Simulation summary

| formula | case | method | remark | thermochemical onset at 0 K [eV] |
|---|---|---|---|---|
| gas-phase dissociative electron attachment e⁻ + MgCp(NHtBu) → MgCp⁻ + NHtBu | - | B2GP-PLYP-D3(BJ)//ωB97X-D3(BJ) | not checked against measurements | 2.38 |
| gas-phase dissociative ionization e⁻ + Al(OH)(Me-amd)2 → Al(Me-amd)2 + OH⁺ + 2 e⁻ | Me-amd: N,N'-dimethylacetamidinato | r²SCAN-D4//ωB97X-D3(BJ) | not checked against measurements | 18.42 |
| gas-phase dissociative electron attachment e⁻ + AsMe2(SiMe3) → AsMe2 + SiMe3⁻ | - | r²SCAN-D4//ωB97X-D3(BJ) | not checked against measurements | 1.96 |
| YCl(NiPr2)⁺ (rearranged) + Cl + 2e⁻ channel in the electron ionization of gas-phase YCl2(NiPr2) | - | r²SCAN-D4//ωB97X-D3(BJ) | not checked against measurements | 10.72 |